With r²SCAN, we obtain for Sc2RhSn [P4/mmm] a scandium 3d occupation number per atom of 1.8, a band center ε_3d − EF of occupied Sc states of -2.40 eV, a rhodium 4d occupation number per atom of 8.4, a band center ε_4d − EF of occupied Rh states of -3.01 eV, a tin 5s occupation number per atom of 1.4 and a band center ε_5s − EF of occupied Sn states of -7.81 eV.
With r²SCAN, we obtain for triclinic YZn2Ga3 [#2] a gallium 4p occupation number per atom of 2.6 and a band center ε_4p − EF of occupied Ga states of -3.33 eV.
Calculations on NiAs-type palladium monotelluride with r²SCAN yield a palladium 4d occupation number per atom of 9.2, a band center ε_4d − EF of occupied Pd states of -3.26 eV, a tellurium 5s occupation number per atom of 1.8, a band center ε_5s − EF of occupied Te states of -11.99 eV, a tellurium 5p occupation number per atom of 4.1 and a band center ε_5p − EF of occupied Te states of -3.99 eV.
With r²SCAN, we obtain for orthorhombic Sr3PtZn2 [#62] a platinum 5d occupation number per atom of 9.5, a band center ε_5d − EF of occupied Pt states of -3.16 eV, a zinc 3d occupation number per atom of 10 and a band center ε_3d − EF of occupied Zn states of -7.41 eV.
Calculations on orthorhombic ZnInGa6 [#25] with r²SCAN yield a gallium 4s occupation number per atom of 1.2, a band center ε_4s − EF of occupied Ga states of -5.83 eV, a gallium 4p occupation number per atom of 2.0 and a band center ε_4p − EF of occupied Ga states of -3.89 eV.
With r²SCAN, we obtain for orthorhombic Mg2Pd6P [#71] a palladium 4d occupation number per atom of 9.4, a band center ε_4d − EF of occupied Pd states of -3.38 eV, a phosphorus 3p occupation number per atom of 3.4 and a band center ε_3p − EF of occupied P states of -6.05 eV.
With r²SCAN, we obtain for tetragonal Pt2ZnGa [#123] a gallium 4p occupation number per atom of 2.5 and a band center ε_4p − EF of occupied Ga states of -5.17 eV.
Calculations on orthorhombic NiIn10S10 [#55] with r²SCAN yield a nickel 3d occupation number per atom of 8.9, a normalized first moment of the occupied Ni 3d projected density of states about the VBM of -1.47 eV, an indium 5s occupation number per atom of 1.1, a normalized first moment of the occupied In 5s projected density of states about the VBM of -4.74 eV, an indium 5p occupation number per atom of 1.5 and a sulfur 3p occupation number per atom of 4.6.
Calculations on orthorhombic Y4NiSn8 [#25] with r²SCAN yield a tin 5p occupation number per atom of 2.7 and a band center ε_5p − EF of occupied Sn states of -2.76 eV.
With r²SCAN+rVV10, we obtain for triclinic C14H24N6O12S2Zn [#2] a carbon 2p occupation number per atom of 2.3, a normalized first moment of the occupied C 2p projected density of states about the VBM of -6.25 eV, an oxygen 2p occupation number per atom of 4.8, a normalized first moment of the occupied O 2p projected density of states about the VBM of -4.28 eV, a sulfur 3p occupation number per atom of 2.7 and a normalized first moment of the occupied S 3p projected density of states about the VBM of -5.31 eV.
With r²SCAN, we obtain for body-centered tetragonal erbium rhodium boride an erbium 5d occupation number per atom of 2.0, a band center ε_5d − EF of occupied Er states of -3.78 eV, a rhodium 4d occupation number per atom of 8.1, a band center ε_4d − EF of occupied Rh states of -3.74 eV, a boron 2p occupation number per atom of 2.4 and a band center ε_2p − EF of occupied B states of -4.99 eV.
Calculations on monoclinic CuSH [#4] with r²SCAN+rVV10 yield a copper 3d occupation number per atom of 9.8, a normalized first moment of the occupied Cu 3d projected density of states about the VBM of -2.18 eV, a hydrogen 1s occupation number per atom of 0.6, a normalized first moment of the occupied H 1s projected density of states about the VBM of -6.54 eV, a sulfur 3p occupation number per atom of 4.8 and a normalized first moment of the occupied S 3p projected density of states about the VBM of -4.65 eV.
Calculations on tetragonal La2MgAg4Zn3 [#115] with r²SCAN yield a zinc 3d occupation number per atom of 10 and a band center ε_3d − EF of occupied Zn states of -7.42 eV.
Calculations on monoclinic C10H10CdCl4N2 [#15] with r²SCAN+rVV10 yield a carbon 2p occupation number per atom of 2.7, a normalized first moment of the occupied C 2p projected density of states about the VBM of -5.24 eV, a chlorine 3p occupation number per atom of 5.7 and a normalized first moment of the occupied Cl 3p projected density of states about the VBM of -0.85 eV.
Calculations on trigonal NaCaCeBr6 [#163] with r²SCAN+U yield a cerium 5d occupation number per atom of 1.6, a cerium 4f occupation number per atom of 1.2, a normalized first moment of the occupied Ce 4f projected density of states about the VBM of -0.13 eV, a bromine 4p occupation number per atom of 5.5 and a normalized first moment of the occupied Br 4p projected density of states about the VBM of -2.32 eV.
With r²SCAN, we obtain for orthorhombic Ra2UO3N [#71] a uranium 6d occupation number per atom of 1.8, a normalized first moment of the occupied U 6d projected density of states about the VBM of -4.28 eV, a uranium 5f occupation number per atom of 2.8, a normalized first moment of the occupied U 5f projected density of states about the VBM of -1.74 eV, an oxygen 2p occupation number per atom of 5.0 and a normalized first moment of the occupied O 2p projected density of states about the VBM of -3.70 eV.
With r²SCAN, we obtain for tetragonal HoOCl (holmium oxychloride) [#129] a holmium 5d occupation number per atom of 1.2, a normalized first moment of the occupied Ho 5d projected density of states about the VBM of -2.34 eV, an oxygen 2p occupation number per atom of 4.9, a normalized first moment of the occupied O 2p projected density of states about the VBM of -1.56 eV, a chlorine 3p occupation number per atom of 5.5 and a normalized first moment of the occupied Cl 3p projected density of states about the VBM of -2.01 eV.
Calculations on monoclinic K3Pu2HfSe6 [#12] with r²SCAN+rVV10 yield a selenium 4p occupation number per atom of 4.7 and a band center ε_4p − EF of occupied Se states of -3.73 eV.
With r²SCAN, we obtain for orthorhombic Ca3Ni2Al2 [#57] a nickel 3d occupation number per atom of 9.0, a band center ε_3d − EF of occupied Ni states of -1.57 eV, an aluminum 3p occupation number per atom of 3.0 and a band center ε_3p − EF of occupied Al states of -1.78 eV.
With r²SCAN+rVV10, we obtain for tetragonal CuZn2SbSe4 [#121] an antimony 5p occupation number per atom of 2.5, a selenium 4p occupation number per atom of 4.9 and a normalized first moment of the occupied Se 4p projected density of states about the VBM of -3.78 eV.
With r²SCAN+U, we obtain for orthorhombic Ba4Mn2PtO10 [#64] an oxygen 2p occupation number per atom of 5.1 and a normalized first moment of the occupied O 2p projected density of states about the VBM of -2.51 eV.
With r²SCAN+U, we obtain for MnTcO4F [C2/m] a manganese 3d occupation number per atom of 5.1, a normalized first moment of the occupied Mn 3d projected density of states about the VBM of -2.35 eV, a technetium 4d occupation number per atom of 4.2, a normalized first moment of the occupied Tc 4d projected density of states about the VBM of -6.56 eV, an oxygen 2p occupation number per atom of 4.7 and a normalized first moment of the occupied O 2p projected density of states about the VBM of -4.29 eV.
With r²SCAN+U, we obtain for monoclinic Cs5NpO5 [#12] a cesium 5p occupation number per atom of 5.9, a band center ε_5p − EF of occupied Cs states of -10.13 eV, a neptunium 6d occupation number per atom of 1.8, a band center ε_6d − EF of occupied Np states of -4.72 eV, a neptunium 5f occupation number per atom of 3.6 and a band center ε_5f − EF of occupied Np states of -3.16 eV.
With r²SCAN, we obtain for cubic BaCaPt4 [#216] a barium 5p occupation number per atom of 5.9, a band center ε_5p − EF of occupied Ba states of -13.41 eV, a platinum 5d occupation number per atom of 9.2 and a band center ε_5d − EF of occupied Pt states of -3.23 eV.
With r²SCAN, we obtain for Tb3ONSe2 [C2/m] a selenium 4p occupation number per atom of 4.7 and a normalized first moment of the occupied Se 4p projected density of states about the VBM of -1.82 eV.
With r²SCAN, we obtain for hexagonal Zr4AlC2S [#187] a zirconium 4d occupation number per atom of 2.9, a band center ε_4d − EF of occupied Zr states of -2.86 eV, an aluminum 3p occupation number per atom of 2.2, a band center ε_3p − EF of occupied Al states of -1.83 eV, a carbon 2p occupation number per atom of 3.3 and a band center ε_2p − EF of occupied C states of -3.25 eV.
Calculations on orthorhombic CaMnP2 [#62] with r²SCAN yield a manganese 3d occupation number per atom of 5.6, a band center ε_3d − EF of occupied Mn states of -3.36 eV, a phosphorus 3p occupation number per atom of 4.1 and a band center ε_3p − EF of occupied P states of -3.35 eV.
Calculations on LaTi6O12 [Cm] with r²SCAN+U yield an oxygen 2p occupation number per atom of 4.9 and a normalized first moment of the occupied O 2p projected density of states about the VBM of -5.11 eV.
Calculations on Y2MnCu3Ga4 [P-4m2] with r²SCAN yield an yttrium 4d occupation number per atom of 2.1, a band center ε_4d − EF of occupied Y states of -2.29 eV, a manganese 3d occupation number per atom of 5.5, a band center ε_3d − EF of occupied Mn states of -2.98 eV, a copper 3d occupation number per atom of 9.7 and a band center ε_3d − EF of occupied Cu states of -3.43 eV.
With r²SCAN+rVV10, we obtain for monoclinic C19H19FeN [#4] a carbon 2p occupation number per atom of 2.9 and a normalized first moment of the occupied C 2p projected density of states about the VBM of -5.17 eV.
Calculations on monoclinic Ba2P6O17 [#14] with r²SCAN yield a barium 5p occupation number per atom of 5.9, a normalized first moment of the occupied Ba 5p projected density of states about the VBM of -9.60 eV, a phosphorus 3p occupation number per atom of 1.2, a normalized first moment of the occupied P 3p projected density of states about the VBM of -5.74 eV, an oxygen 2p occupation number per atom of 5.1 and a normalized first moment of the occupied O 2p projected density of states about the VBM of -2.81 eV.
With r²SCAN+rVV10, we obtain for tetragonal Tl2SnTe5 [#140] a tellurium 5s occupation number per atom of 1.8, a band center ε_5s − EF of occupied Te states of -11.24 eV, a tellurium 5p occupation number per atom of 4.2 and a band center ε_5p − EF of occupied Te states of -2.78 eV.